Simulation summary

formula  space group  functional  r2SCAN Eg w/o SOC [eV]
Sc2I2Br  C2/m  r2SCAN  0.60
Bi2InS4I  C2/m  r2SCAN  1.64